{"compound": "Ru-Pt-Al compound Ru2PtAl3", "system": "thin film exposing the (101) face, approximately 11 Å thick, {310} in cubic notation, with germanium replacing the outermost aluminum", "method": "BEEF-vdW", "near-Fermi-level density of states (DOS, window half-width ≈ 0.2 eV) [states/eV per atom]": 0.579}
{"compound": "monoclinic S4 Sn3 Te4 Ti1", "space_group": "C2", "system": "Sn-site Bi (BiSn) (next to 2 S and 4 Te), site fraction 1/6", "method": "HSE", "near-Fermi-level density of states (DOS, window half-width ≈ 0.4 eV) [states/eV per atom]": 0.220}